Computed values

With r2SCAN meta-GGA, we obtain for a substitutional beryllium impurity at the gallium site neighboring the oxygen vacancy (Be_Ga–V_O) in β-gallium(III) oxide (Ga site: 4-fold O coordination, mean distance 1.84 Å, O site: 3-fold Ga coordination, mean distance 1.91 Å, net moment 1 μB (q = 0) and 0 μB (q = -1), metastable geometry for q = -1) (remark: one charge is never the lowest (negative U); such energies were too low in their lab check) a vertical photoionization energy for electron emission from charge state -1 of 1.87 eV. Calculations on a substitutional silver impurity at the gallium site (Ag_Ga) in CuAu-type InGaAs2 (total magnetic moment 1 μB for q = -1 and 0 μB for q = -2) with DD-r2SCAN (remark: such values missed their lab check) yield a vertical photoionization energy for electron emission from charge state -2 of 0.20 eV, a vertical transition energy for radiative hole capture, initial charge state -2 of 0.45 eV and a vertical absorption energy for exciting a valence band electron to the defect at charge -1 of 0.62 eV. Calculations on a vacancy of Sn in rutile SnO2 [P42/mnm] (net spin 1 μB at charge -3 and 0 μB at charge -4) with r2SCAN meta-GGA (remark: an unsure charge correction; such energies were too low in their lab check) yield a vertical photoionization energy for electron emission from charge state -4 of 0.56 eV and a vertical transition energy for radiative hole capture, initial charge state -4 of 1.22 eV. Calculations on a gallium-on-zinc antisite neighboring a substitutional tungsten impurity at the indium site (Ga_Zn–W_In) in InGaZnO4 (IGZO) [P2/m, No. 10] (cation-ordered model, 6-fold O-coordinated In site, mean neighbour distance 2.19 Å, spin moment 1 μB at charge +3 and 2 μB at charge +2) with r2SCAN meta-GGA (remark: the pair isn't bound at some charges; such energies were too low in their lab check) yield a vertical photoionization energy for electron emission from charge state +2 of 1.12 eV and a vertical transition energy for radiative hole capture, initial charge state +2 of 0.67 eV. With r2SCAN meta-GGA, we obtain for a substitutional germanium impurity at the yttrium site (Ge_Y) in bixbyite yttria (6-fold O-coordinated Y site, mean distance 2.28 Å, total magnetic moment 1 μB for q = -2 and 0 μB for q = -3) (remark: such energies were too low in their lab check) a vertical photoionization energy for electron emission from charge state -3 of 1.00 eV. Calculations on a substitutional lanthanum impurity at the hafnium site (La_Hf) in HfZrO4 (HZO) [Pc, No. 7] (total magnetic moment 2 μB for q = +1 and 1 μB for q = 0) with HSE06 hybrid DFT (remark: the same atoms are lower as another defect; the host also self-traps holes; such energies were too low in their lab check) yield a vertical absorption energy for exciting a valence band electron to the defect at charge +1 of 2.04 eV. Calculations on a substitutional nitrogen impurity at the oxygen site (N_O) in bixbyite scandia (total magnetic moment 0 μB for q = +1 and 1 μB for q = 0) with HISS (remark: a lower electronic state was found; such values missed their lab check) yield a vertical absorption energy for exciting a valence band electron to the defect at charge +1 of 6.60 eV. Calculations on the oxygen vacancy (V_O) in rutile (titania) (total magnetic moment 1 μB for q = +1 and 2 μB for q = 0) with DD-r2SCAN (remark: depends on the cell's size; such values missed their lab check) yield a vertical photoionization energy for electron emission from charge state 0 of 1.11 eV. With r2SCAN meta-GGA, we obtain for Au on Zr's site in monoclinic ZrO2 [P21/c] (net spin 0 μB at charge +1 and 1 μB at charge 0) (remark: one charge is never the lowest (negative U); the host also self-traps holes; such energies were too low in their lab check) a vertical absorption energy for exciting a valence band electron to the defect at charge +1 of 3.46 eV. Calculations on a substitutional titanium impurity at the silicon site neighboring hydrogen at an interstitial site (Ti_Si–H_i) in beta-silicon nitride [P63/m, No. 176] (μ_tot(q = -2) = 1 μB, μ_tot(q = -3) = 0 μB, q = -2 in a metastable atomic configuration) with HSE06 hybrid DFT (remark: a lower electronic state was found; the pair isn't bound at some charges; such energies were too low in their lab check) yield a vertical photoionization energy for electron emission from charge state -3 of 1.83 eV and a vertical transition energy for radiative hole capture, initial charge state -3 of 3.93 eV. With r2SCAN meta-GGA, we obtain for C on La's site in hexagonal La2O3 [P-3m1] (net spin 0 μB at charge -1 and 1 μB at charge -2, in a metastable form at charge -1) (remark: it has rearranged away from the named sites; one charge is never the lowest (negative U); the same atoms are lower as another defect; such energies were too low in their lab check) a vertical photoionization energy for electron emission from charge state -2 of 1.91 eV. With HSE06 hybrid DFT, we obtain for Sn on In's site next to a vacancy of In in bixbyite In2O3 [Ia-3] (on the In site with 6 O neighbours at a mean 2.18 Å and the In site with 6 O neighbours at a mean 2.19 Å, net spin 1 μB at charge -1 and 0 μB at charge -2, in a metastable form at charge -2) (remark: one charge is never the lowest (negative U); such energies were too low in their lab check) a vertical photoionization energy for electron emission from charge state -2 of 1.87 eV. Calculations on a substitutional carbon impurity at the aluminum site (C_Al) in wurtzite aluminum nitride (total magnetic moment 1 μB for q = 0 and 0 μB for q = -1) with HSE06 hybrid DFT (remark: such energies were too low in their lab check) yield a vertical photoionization energy for electron emission from charge state -1 of 3.25 eV, a vertical transition energy for radiative hole capture, initial charge state -1 of 2.35 eV and a vertical absorption energy for exciting a valence band electron to the defect at charge 0 of 5.55 eV. With DD-r2SCAN, we obtain for Bi on Ge's site next to P on Ge's site in diamond-cubic Ge [Fd-3m] (net spin 0 μB at charge +2 and 1 μB at charge +1) (remark: one charge is never the lowest (negative U); the pair isn't bound at some charges; such values missed their lab check) a vertical photoionization energy for electron emission from charge state +1 of 0.69 eV. Calculations on a substitutional nitrogen impurity at the oxygen site neighboring the zinc vacancy (N_O–V_Zn) in wurtzite zinc(II) oxide (μ_tot(q = +1) = 2 μB, μ_tot(q = 0) = 1 μB, q = +1 in a metastable atomic configuration) with DD-r2SCAN (remark: one charge is never the lowest (negative U); such values missed their lab check) yield a vertical photoionization energy for electron emission from charge state 0 of 2.35 eV and a vertical transition energy for radiative hole capture, initial charge state 0 of 1.00 eV. Calculations on a substitutional carbon impurity at the arsenic site neighboring the arsenic vacancy (C_As–V_As) in zinc-blende gallium(III) arsenide (μ_tot(q = 0) = 0 μB, μ_tot(q = -1) = 1 μB, q = 0 in a metastable atomic configuration) with r2SCAN meta-GGA (remark: one charge is never the lowest (negative U); such energies were too low in their lab check) yield a vertical photoionization energy for electron emission from charge state -1 of 0.46 eV and a vertical transition energy for radiative hole capture, initial charge state -1 of 0.50 eV. With r2SCAN meta-GGA, we obtain for a substitutional sulfur impurity at the oxygen site neighboring the oxygen vacancy (S_O–V_O) in baddeleyite-type hafnia (3-fold Hf-coordinated O site (mean distance 2.08 Å) and 3-fold Hf-coordinated O site (mean distance 2.08 Å), total magnetic moment 1 μB for q = +3 and 0 μB for q = +2, metastable configuration for q = +3) (remark: it has rearranged away from the named sites; one charge is never the lowest (negative U); the host also self-traps holes; such energies were too low in their lab check) a vertical absorption energy for exciting a valence band electron to the defect at charge +3 of 1.18 eV. With HSE06 hybrid DFT, we obtain for a bismuth substitutional neighboring a carbon substitutional (Bi_Si–C_Si) in diamond cubic silicon [Fd-3m, No. 227] (total magnetic moment 1 μB for q = 0 and 0 μB for q = -1) (remark: such energies were too low in their lab check) a vertical photoionization energy for electron emission from charge state -1 of 0.28 eV and a vertical transition energy for radiative hole capture, initial charge state -1 of 0.86 eV. Calculations on Zn on Al's site next to interstitial H in α-Al2O3 [R-3c] (net spin 0 μB at charge 0 and 1 μB at charge -1, in a metastable form at charge -1) with DD-r2SCAN (remark: one charge is never the lowest (negative U); such values missed their lab check) yield a vertical photoionization energy for electron emission from charge state -1 of 7.18 eV and a vertical transition energy for radiative hole capture, initial charge state -1 of 2.97 eV. With DD-r2SCAN, we obtain for a substitutional boron impurity at the silicon site neighboring a substitutional phosphorus impurity at the silicon site (B_Si–P_Si) in α-quartz silicon dioxide [P3221, No. 154] (μ_tot(q = 0) = 0 μB, μ_tot(q = -1) = 1 μB, q = 0 in a metastable atomic configuration) (remark: one charge is never the lowest (negative U); such values missed their lab check) a vertical photoionization energy for electron emission from charge state -1 of 5.21 eV and a vertical transition energy for radiative hole capture, initial charge state -1 of 5.37 eV. Calculations on a substitutional gallium impurity at the magnesium site (Ga_Mg) in rock-salt magnesia (total magnetic moment 0 μB for q = +1 and 1 μB for q = 0) with r2SCAN meta-GGA (remark: one charge is never the lowest (negative U); such energies were too low in their lab check) yield a vertical photoionization energy for electron emission from charge state 0 of 2.34 eV and a vertical transition energy for radiative hole capture, initial charge state 0 of 3.35 eV. Calculations on a substitutional fluorine impurity at the nitrogen site neighboring a substitutional scandium impurity at the gallium site (F_N–Sc_Ga) in wurtzite gallium(III) nitride [P63mc, No. 186] (total magnetic moment 1 μB for q = +1 and 0 μB for q = 0) with HSE06 hybrid DFT (remark: one charge is never the lowest (negative U); it has rearranged away from the named sites; such energies were too low in their lab check) yield a vertical photoionization energy for electron emission from charge state 0 of 2.07 eV and a vertical transition energy for radiative hole capture, initial charge state 0 of 1.14 eV. With HSE06 hybrid DFT, we obtain for a substitutional antimony impurity at the aluminum site (Sb_Al) in rhombohedral perovskite LAO (total magnetic moment 1 μB for q = +1 and 0 μB for q = 0) (remark: one charge is never the lowest (negative U); such energies were too low in their lab check) a vertical photoionization energy for electron emission from charge state 0 of 3.15 eV and a vertical transition energy for radiative hole capture, initial charge state 0 of 2.32 eV. Calculations on interstitial H in ZrSiO4 [I41/amd] (net spin 0 μB at charge +1 and 1 μB at charge 0) with HSE06 hybrid DFT (remark: one charge is never the lowest (negative U); such energies were too low in their lab check) yield a vertical photoionization energy for electron emission from charge state 0 of 1.54 eV and a vertical transition energy for radiative hole capture, initial charge state 0 of 4.91 eV.